Hf2TiPt2Ni2As4 (space group Pm); r²SCAN; density of electronic states g(E) within roughly 0.4 eV on either side of the Fermi level 0.322 states/eV per atom
(1 0 0) tetragonal ZrNbN surface (space group P4/nmm, No. 129), 8.2 Å thick film; HSE; calculated bandgap energy 0.0 eV
tetragonal Hf4CuZn (space group P4/mcc, No. 124), neutral vacant copper site (Vac(Cu)), 24-atom host supercell, chemical potentials taken from the elemental phases; MACE-MPA-0 (machine-learned potential); defect formation energy 1.4 eV
TiIrCo4 (space group F-43m), Nb substituting for Ti, 12.5% Nb; GGA-PBEsol; density of electronic states g(E) within roughly 0.4 eV on either side of the Fermi level 1.270 states/eV per atom; spin polarization near the Fermi level -50.58 %; total magnetic moment per cell 46.36 μ_B; max. atomic spin moment ms 1.494 μ_B
orthorhombic Ga2AlP2As (space group Fmmm, No. 69); HSE; calculated bandgap energy 0.0 eV
Ti2Ag (space group I4/mmm), Pt substituting for Ti, 1 in 18; r2SCAN+rVV10; substitutional energy -0.9 eV
trigonal Zr2Pt3Se10 (space group P-3m1, No. 164), neutral selenium-on-platinum antisite (Se(Pt)) (site 2 of 2), 45-site supercell; r2SCAN+D3(BJ); average outward movement of the atoms coordinating the defect site 0.140 Å; maximum host-atom displacement 0.142 Å
B2NP (space group Pmc21), (110) surface, 10.0 Å film; HSE; specific surface energy 0.5 J/m^2